First-principles data

ZnNiNa2O4 (P2/m, no. 10) was studied in PET-MAD-S 1.6 (machine-learned potential), where its lowest optical-branch frequency at the BZ center (negative for an imaginary mode) equals 145.2 cm-1.
Within DFT (r2SCAN), Zr2BiNaO6 (R3, no. 146) is found to have a calculated Eg^dir of 3.733 eV.
rhombohedral BiBaO3 (+1.5% biaxial strain parallel to (11-20)) was studied in PET-MAD-S 1.6 (machine-learned potential) (remark: doubtful: the cells may differ in a second way, such as a distortion that only some of them made, so their differences needn't come from the stated change), where its strain energy equals 2.167 meV/atom.
HgCd6S6Se (R3m, no. 160) was studied in PET-OMat-S (machine-learned potential) (remark: without LO-TO splitting), where its maximum zone-center phonon frequency (no LO-TO splitting) equals 280 cm-1.
In2ZnMg2Se6 (P1, no. 1) was studied in DFT (r2SCAN), where its me* equals 0.19 mₑ.
Within DFT (PBEsol), VCuLi2S3Se (Cm, no. 8) is found to have a vt (polycrystal) of 1.765 km/s and an elastic-constant Debye temperature TD of 204.7 K.
Within B3LYP, Cd2SnGeN4 (I-4) is found to have a lowest optical-branch frequency at the BZ center (negative for an imaginary mode) of 115.2 cm-1.
Within r²SCAN+rVV10, Sn2ZrS2Se4 (P3m1, no. 156) is found to have a hole conductivity effective mass (directional harmonic mean) of 0.296 mₑ.